Simulation summary

| Compound | Symmetry | Case | Theory | Remark | Result |
|---|---|---|---|---|---|
| the gas-phase reaction Co(tmeda)Cl2 → Co(CH3N(CH2)CH2CH2N(CH3)CH3)Cl + HCl | - | tmeda: tetramethylethylenediamine | ωB97M-V | a bond opens before this saddle, over an unknown barrier | magnitude of the transition state's imaginary frequency 132 cm-1; C-H distance in the transition state (breaking bond) 1.781 Å; Co-Cl distance in the transition state (breaking bond) 3.14 Å; Cl-H distance in the transition state (forming bond) 1.387 Å |
| interstitial fluorine just below the silicon-terminated (111) surface of C54-phase TiSi2 | - | axes a < b < c, the most weakly bound atom of an adsorbed layer of 4.4 F atoms/nm² (3 per cell), with the others left on the surface, most stable site 2.15 to 4.3 Å deep | rev-vdW-DF2 | the clean surface is partly reconstructed | vibrational frequency of F in the fixed host (lowest of three modes) 224 cm⁻¹; vibrational frequency of F in the fixed host (middle of three modes) 277 cm⁻¹; vibrational frequency of F in the fixed host (highest of three modes) 381 cm⁻¹ |
| oxygen vacancy in amorphous indium–gallium oxide (In:Ga atomic ratio 2:1) | - | - | DD-PBE0 | a learned potential made the glass; not checked against measurements | standard deviation over sites of the lowest single-hop barrier (charge +2, the vacancy moves) 0.37 eV |
| the aqueous half-reaction [CuBr(H2O)4]⁺ + e⁻ ⇌ [CuBr(H2O)3] + H2O | - | - | r²SCAN-D4/SMD//B3LYP-D4 with no outer waters and a literature proton hydration energy | the same calculation in ωB97M-V/SMD missed its lab check; the method's mean absolute error on like measurements is 0.26 V | standard reduction potential vs SHE 0.33 V |
| the gas-phase dissociation Mg(vinyl)2 → Mg(vinyl) + C2H3 | - | - | PBE0-D3(BJ)//ωB97X-D3(BJ) | not checked against measurements | bond dissociation energy at 0 K 2.88 eV |
| third transition state in the aqueous cleavage of the Si-N bond of Si(NHSiH3)F2-NHSiH3 (a cluster model of silicon nitride) by F⁻ | - | 3 further explicit waters, etchant at 1 mol/L, associative path; at this point: Si-F forms | B3LYP-D4/C-PCM | - | Si-N distance (bond to the leaving group) 1.955 Å; magnitude of the imaginary frequency 113 cm-1; Si-F distance (forming bond) 2.551 Å; angle between the forming bond and the bond to the leaving group 70 degrees |
| H2 adsorbed on the clean Ti(0001) surface | - | coverage 0.84 per nm², reacted: split into 2 × H (on Ti), 1 H-H bond opened | RPBE | the same calculation in r2SCAN+rVV10 missed its lab check; the slab's magnetism is unchecked; other products may be lower | reactive adsorption energy from the gas (negative if exothermic) -1.79 eV |
| SiC | P63mc | recoiling Si atom, 4H polytype, on one of the polytype's inequivalent sites, bonded to 4 C, 192-atom cell at 0 K, kicked along [-0.2 -0.8 1 0.35], 54° from pointing at a bonded neighbour, on a line that passes 0.7 Å from the Si atom 4.3 Å ahead, one trajectory after a recoil of 67.5 eV | r²SCAN molecular dynamics | - | distance of the struck atom from its site (at 36.25 fs) 3.40 Å; distance of the struck atom from its site (at 55.51 fs) 3.43 Å; distance of the struck atom from its site (at 82.53 fs) 4.07 Å; distance of the struck atom from its site (at 123.26 fs) 4.40 Å; distance of the struck atom from its site (at 184.46 fs) 3.57 Å; distance of the struck atom from its site (at 276.29 fs) 4.15 Å |
| reaction AlH2(iPr-amd)* → AlH(iPr-amd)* + H* on Al/Co-terminated CoAl(110) | - | iPr-amd: N,N'-diisopropylacetamidinate | rev-vdW-DF2 | - | Al-H distance in the transition state (breaking bond) 2.33 Å; magnitude of the transition state's imaginary frequency (rigid slab) 446 cm-1; net Bader charge on the adsorbate in the transition state 0.45 e |
| Ce-doped polar orthorhombic Hf0.5Zr0.5O2 (Pca2₁) with Ce on 6.25% of cation sites | - | ε = +1% (biaxial), (111) film, Hf15Zr15Ce2O64 SQS supercell, uniform P reversal along the tetragonal-mediated path | r²SCAN+rVV10 | this method missed its lab check; real films switch at far lower fields | intrinsic coercive field from the path's steepest slope (forward) 11.6 MV/cm; intrinsic coercive field from the path's steepest slope (backward) 11.3 MV/cm |
| the aqueous reaction NH3 + SiF(OH)3 → HF + Si(OH)3(NH2) | - | undissociated molecules at 1 mol/L in pure water, no explicit solvent | ωB97M-V/SMD//B3LYP-D4 | checked against only a few measurements; the continuum hydrates HF too weakly | Gibbs energy of reaction at 25 °C 78.5 kJ/mol; electronic energy of reaction 76.3 kJ/mol |
| gas-phase dissociation In(MeCp) → In + MeCp | - | - | PBE0-D3(BJ)//ωB97X-D3(BJ) | not checked against measurements | bond dissociation energy at 0 K 2.99 eV |
| a-InGaZnO4 (low density, 4.75 g/cc) | - | Ga atom (bonded to 4 O; 3.59 Å from the defect) at interstitial H (charge -1; as H on metal; nearest metals Ga at 1.6 Å, Ga at 3.3 Å, Zn at 3.5 Å, Zn at 3.5 Å and Ga at 3.6 Å) | LAK on r²SCAN geometries | such values missed their lab check; a learned potential made the glass; usually not the lowest form at this charge; includes a lasting rearrangement of the glass | quadrupole coupling C_Q of ⁷¹Ga -17.5 MHz |
| the gas-phase dissociative ionization e⁻ + SiCl3(OSiMe3) → SiCl2(OSiMe3)⁺ + Cl + 2 e⁻ | - | - | PBE0-D3(BJ)//ωB97X-D3(BJ) | not checked against measurements | thermochemical threshold energy at 0 K 11.74 eV |
| NH3 adsorbed on the clean Nb(110) surface | - | undissociated, 0.81 molecules/nm² | RPBE | - | shortest bond from adsorbate N to surface Nb 2.40 Å |
| Si2N2O | Cmc21 | Fe on Si's site, charge +1, spin 3/2, about C1 symmetry, nucleus: Fe with 1 O at 1.74 Å and 3 N at 1.79 to 1.80 Å, part of the defect and with the most spin | r²SCAN on HSE06 geometries | transition-metal guests' couplings missed their lab check; the ground state is unsure; the orbital term is left out, and may be large | isotropic ⁵⁷Fe hyperfine coupling a -10.6 MHz; axial ⁵⁷Fe hyperfine coupling b (A∥ = a + 2b) -2.49 MHz |